DFT results

Within DFT (r2SCAN), AuInO2 (#166) is found to have a valence-band hole effective mass within the ab plane of 0.48 m0 and a hole effective mass along the c axis of 2.9 m0.

Within r²SCAN+rVV10, Rb2Sc2USe6 (#12) is found to have an a-axis hole mass m_h,a of 3.5 m0 and a b-axis hole mass m_h,b of 5.0 m0.

V2(OH)2BrCl (#156) was studied in r²SCAN+U+rVV10, where its valence-band hole effective mass within the ab plane equals 16 m0.

Within DFT (r2SCAN), Ag2Sc2GeO6 (#12) is found to have a m*_h (7° off [10−1]) of 1.1 m0, a b-axis hole mass m_h,b of 1.8 m0 and a m*_h (3° off [101]) of 2.3 m0.

PdGeRuO6 (#102) was studied in DFT (r2SCAN), where its valence-band hole effective mass within the ab plane equals 8.6 m0 and its hole effective mass along the c axis equals 0.95 m0.

CsLuSe2 (#166) was studied in r²SCAN+rVV10, where its valence-band hole effective mass within the ab plane equals 0.48 m0 and its hole effective mass along the c axis equals 4.1 m0.

KLiCdO2 (#12) was studied in DFT (r2SCAN), where its b-axis hole mass m_h,b equals 1.0 m0, its hole band mass in a direction inclined at 4° to [100] equals 5.5 m0 and its effective mass of holes at 4° to the ab-plane normal equals 18 m0.

AgCrO4 (#14) was studied in r²SCAN+rVV10, where its hole band mass in a direction inclined at 4° to [100] equals 2.5 m0, its effective mass of holes at 4° to the ab-plane normal equals 11 m0 and its b-axis hole mass m_h,b equals 21 m0.

Tl2FeSnCl6 (#2) was studied in r²SCAN+U+rVV10, where its m*_h (5° off [110]) equals 0.82 m0, its m*_h (10° off [1−10]) equals 2.0 m0 and its effective mass of holes at 9° to the ab-plane normal equals 8.1 m0.

Within DFT (r2SCAN), LaY3Sc4O12 (Pm) is found to have a b-axis hole mass m_h,b of 1.0 m0, a m_h at 15° to [001] of 4.0 m0 and a hole effective mass at 15° from the normal to the bc plane of 4.6 m0.

SrZn2Br6 (#15) was studied in r²SCAN+rVV10, where its a-axis hole mass m_h,a equals 1.5 m0, its hole effective mass perpendicular to the ab plane equals 7.6 m0 and its b-axis hole mass m_h,b equals 16 m0.

Na2TiSb2Se6 (#12) was studied in r²SCAN+rVV10, where its b-axis hole mass m_h,b equals 0.097 m0, its hole band mass in a direction inclined at 3° to [100] equals 0.22 m0 and its effective mass of holes at 3° to the ab-plane normal equals 2.1 m0.

Within r²SCAN+U, La3MoO6 (R-3) is found to have a valence-band hole effective mass within the ab plane of 9.2 m0 and a hole effective mass along the c axis of 8.3 m0.

Ag4GeO4 (P-1) was studied in DFT (r2SCAN), where its m_h at 6° to [001] equals 1.6 m0 and its m_h* (11° from b*) equals 4.0 m0.

Within r²SCAN+U, SrNiF4 (#14) is found to have a b-axis hole mass m_h,b of 6.3 m0.

HfS2I2 (C2/m) was studied in r²SCAN+rVV10, where its hole band mass in a direction inclined at 9° to [100] equals 1.7 m0, its effective mass of holes at 9° to the ab-plane normal equals 3.0 m0 and its b-axis hole mass m_h,b equals 6.7 m0.

RaGa2Te4 (I422) was studied in r²SCAN+rVV10, where its valence-band hole effective mass within the ab plane equals 0.93 m0 and its hole effective mass along the c axis equals 0.69 m0.

CaTiTeO6 (#163) was studied in DFT (r2SCAN), where its valence-band hole effective mass within the ab plane equals 6.8 m0 and its hole effective mass along the c axis equals 9.8 m0.

Within DFT (r2SCAN), Rb3AmF8 (#139) is found to have a valence-band hole effective mass within the ab plane of 30 m0 and a hole effective mass along the c axis of 7.3 m0.

Within r²SCAN+rVV10, Pt(NH3)2(NO2)2 (#12) is found to have a hole effective mass perpendicular to the ab plane of 1.6 m0, an a-axis hole mass m_h,a of 5.4 m0 and a b-axis hole mass m_h,b of 13 m0.

Within DFT (r2SCAN), BaV2TeO8 (#14) is found to have a hole effective mass at 4° from the normal to the bc plane of 0.99 m0, a m_h at 4° to [001] of 1.8 m0 and a b-axis hole mass m_h,b of 2.1 m0.

Within DFT (r2SCAN), K2Na2Sb2F10·3H2O (#63) is found to have a b-axis hole mass m_h,b of 8.9 m0, an a-axis hole mass m_h,a of 9.6 m0 and a hole effective mass along the c axis of 11 m0.

Within r²SCAN+rVV10, Cs4PbO3 (P21) is found to have a b-axis hole mass m_h,b of 8.1 m0, a hole effective mass at 2° from the normal to the bc plane of 16 m0 and a m_h at 2° to [001] of 46 m0.

Within r²SCAN+rVV10, C34H28CaN2O8P2 (#5) is found to have a b-axis hole mass m_h,b of 6.1 m0.